{"compound": "(102)-oriented Cu₃SbTe₄ surface", "space_group": "I4̄2m", "method": "r²SCAN+rVV10", "γ_surf [J/m²]": 0.42}
{"compound": "YTa7O19", "space_group": "P-6c2", "system": "(0001) surface", "method": "r2SCAN meta-GGA", "γ_surf [J/m²]": 1.50}
{"compound": "La3AlS6", "space_group": "Cmc21", "system": "(221) surface", "method": "r²SCAN+rVV10", "γ_surf [J/m²]": 0.70}
{"compound": "(100)-oriented SrPtSn₃ surface", "space_group": "I4mm", "method": "r2SCAN meta-GGA", "γ_surf [J/m²]": 0.59}
{"compound": "(110)-oriented La₄Te₃ surface", "space_group": "I4̄3d", "method": "r2SCAN meta-GGA", "γ_surf [J/m²]": 0.76}
{"compound": "Ca3LaGe2", "space_group": "Pmc21", "system": "(011) surface", "method": "DFT (PBEsol)", "γ_surf [J/m²]": 0.78}
{"compound": "(010)-oriented CuGa₃P₂Se₂ surface", "space_group": "Fmm2", "method": "r2SCAN meta-GGA", "γ_surf [J/m²]": 0.91}
{"compound": "(010)-oriented TeSO₄ surface", "space_group": "Cc", "method": "r²SCAN+rVV10", "γ_surf [J/m²]": 0.60}